{"formula": "marshite (CuI)", "experiment": "bulk modulus = 35.5 GPa", "xc": "DFT (LDA)", "bulk elastic modulus [GPa]": 62}
{"formula": "ordered HgS0.75Se0.25", "sg": "P3m1, #156", "xc": "DFT-r2SCAN", "bulk elastic modulus [GPa]": 56}
{"formula": "indium scandium aluminum nitride (InScAl4N6)", "sg": "Cm, #8", "xc": "MACE-MPA-0 (machine-learned potential)", "bulk elastic modulus [GPa]": 157}
{"formula": "CaH12I2O6", "sg": "P321, #150", "xc": "SevenNet-l3i5 (machine-learned potential)", "bulk elastic modulus [GPa]": 16}
{"formula": "La2SSe2", "sg": "P-6m2, #187", "xc": "DFT-PBE", "bulk elastic modulus [GPa]": 48}
{"formula": "Ge3PbSi2", "sg": "Cm, #8", "case": "lattice parameters set to SnSi2Ge3 values", "xc": "MACE-MPA-0 (machine-learned potential)", "bulk elastic modulus [GPa]": 68}
{"formula": "Al4Se3S", "sg": "P3m1", "xc": "r2SCAN+rVV10", "bulk elastic modulus [GPa]": 29}
{"formula": "Rh", "sg": "Fm-3m", "experiment": "bulk modulus = 280.1 GPa (fcc)", "xc": "PET-OMat-S (machine-learned potential)", "bulk elastic modulus [GPa]": 244}
{"formula": "TiSnS4", "sg": "P3m1", "xc": "MACE-MPA-0+D3(BJ) (machine-learned potential)", "bulk elastic modulus [GPa]": 46}
{"formula": "ordered ZnSe0.5Te0.5", "sg": "R3m, #160", "xc": "Stillinger-Weber (force field)", "bulk elastic modulus [GPa]": 78}
{"formula": "S2SeTeZn4", "sg": "Pmm2, #25", "xc": "MACE-MPA-0 (machine-learned potential)", "bulk elastic modulus [GPa]": 55}
{"formula": "scandium silicide (ScSi3)", "sg": "Pm-3m, #221", "xc": "PET-OMat-S (machine-learned potential)", "bulk elastic modulus [GPa]": 73}
{"formula": "B2 AlRh", "sg": "Pm-3m, #221", "xc": "DFT-PBE", "bulk elastic modulus [GPa]": 192}
{"formula": "InAlO3", "sg": "Pm-3m", "xc": "r2SCAN+rVV10", "bulk elastic modulus [GPa]": 210}
{"formula": "strontium calcium niobium oxide (SrCaNb2O6)", "sg": "Fm-3m, #225", "xc": "DFT-PBEsol", "bulk elastic modulus [GPa]": 191}
{"formula": "scandium platinum antimonide (ScPtSb)", "sg": "F-43m, #216", "case": "lattice parameters set to ScNiSb values", "xc": "rev-vdW-DF2", "bulk elastic modulus [GPa]": 213}
{"formula": "BaHfO6SnSr", "sg": "P4/nmm, #129", "xc": "DFT-PBEsol", "bulk elastic modulus [GPa]": 165}
{"formula": "tantalum vanadium nitride (TaV2N3)", "sg": "Cm, #8", "xc": "MACE-MPA-0 (machine-learned potential)", "bulk elastic modulus [GPa]": 291}
{"formula": "zirconium vanadium carbide (Zr4VC5)", "sg": "R-3m, #166", "xc": "PET-MAD-S 1.6 (machine-learned potential)", "bulk elastic modulus [GPa]": 217}
{"formula": "CsCl-type InPd", "xc": "DFT-PBE", "bulk elastic modulus [GPa]": 112}
{"formula": "Pb3SnO", "sg": "Pm-3m", "xc": "DFT-PBE", "bulk elastic modulus [GPa]": 53}
{"formula": "Ag3Cu2NiAl2", "sg": "Amm2", "xc": "PET-OMat-S (machine-learned potential)", "bulk elastic modulus [GPa]": 117}
{"formula": "Bi2O2Te", "sg": "I4/mmm", "xc": "PET-OMAD-S (machine-learned potential)", "bulk elastic modulus [GPa]": 78}
{"formula": "ordered Si0.5Ge0.5", "sg": "P6_3/mmc, #194", "xc": "AM05", "bulk elastic modulus [GPa]": 85}